| crystal | symmetry | functional | remark | formation enthalpy [eV/atom] |
|---|---|---|---|---|
| MgCd3SeTe3 | R3m | r2SCAN | - | -0.75 |
| Sn₂CdPbTe₄ | P2/m, #10 | PBEsol | - | -0.29 |
| antiperovskite Mg₃NP | - | r2SCAN | - | -0.88 |
| SnSr₂BaO | P4/mmm, #123 | LDA | - | -1.64 |
| Zn₂CdSe₂Te | P3m1, #156 | PET-OMat-S (machine-learned potential) | - | -0.55 |
| ordered Mg₀.₆Zn₀.₄O | C2/m, #12 | MACE-MPA-0 (machine-learned potential) | - | -2.28 |
| HfSH₂ | Pmn2₁, #31 | RPA@r²SCAN | - | -0.95 |
| RhAgSe₂ | R3m, #160 | PET-OMAD-S (machine-learned potential) | - | -0.20 |
| Ba2Sc2AsP | Imma | rVV10 | doubtful: it includes the strain energy of another functional's geometry | -0.91 |
| ZnMg₅Te₂SSe₃ | P1, #1 | PBEsol | - | -1.02 |
| V₂TiS₄Se₂ | P-3m1, #164 | LDA | doubtful: it includes the strain energy of another functional's geometry | -1.03 |
| CGeSi₆ | Amm2, #38 | PBEsol | - | 0.22 |